Calculated properties

DFT-PBEsol predicts that chalcopyrite copper aluminum ditelluride ((001) biaxial strain, ε = -0.8%) has an elastic strain energy of 0.773 meV per atom and a ⟨σ∥⟩ (tension positive) of -0.582 GPa.
Tersoff (force field) gives 2H-silicon carbide (P6_3mc) (shear strain of +4.5% between the [1-100] and [11-20] directions) an elastic strain energy of 11.94 meV per atom and a shear component of the stress tensor of 8.195 GPa.
DFT-PBEsol gives greenockite (cadmium sulfide) (+1.5% axial strain in the [1-100] direction) an elastic strain energy of 0.852 meV per atom and a σ (uniaxial, tension positive) of 0.756 GPa.
DFT-PBEsol gives Pb2SnSSe2 (P-3m1) (+2% biaxial strain in the (10-10) plane) an elastic strain energy of 5.673 meV per atom and a ⟨σ∥⟩ (tension positive) of 1.670 GPa.